First-principles data

According to B3LYP-D4/C-PCM, TS1 of Y-O bond cleavage in the Y2O3 cluster model YCl2(H2O)-OY(OH)2(H2O) by H2O2 in water, with the O-O bond of H2O2 retained (3 further explicit waters, etchant at 1 mol/L, a path on which the metal first binds the new group; at this point: Y-O forms) has an unsigned wavenumber of the imaginary mode of 114 cm⁻¹, a forming Y–O bond distance of 2.781 angstrom and a forming bond–leaving group bond angle of 69 degrees. According to B3LYP-D4/C-PCM, the second transition state in the aqueous cleavage of the Ta-O bond of TaO(OH)2-OTaO(OH)2 (a cluster model of Ta2O5) by F⁻ (3 further explicit waters, etchant at 1 mol/L, a path on which the metal first binds the new group; at this point: Ta-O breaks) has an unsigned wavenumber of the imaginary mode of 42 cm⁻¹.